* Sr₂Au₄ZnSi₃ (C222, orthorhombic), Ge_Si center (5-fold site), 1 in 9: r2SCAN meta-GGA density of states within about 0.4 eV of the Fermi level 0.368 states/eV per atom
* Ti₃Cr₃CN₅ (P3m1, trigonal): r2SCAN meta-GGA (remark: not the ground state) density of states within about 0.4 eV of the Fermi level 0.366 states/eV per atom, spin polarisation near the Fermi level 37.20 %, largest spin moment on one atom 2.598 μB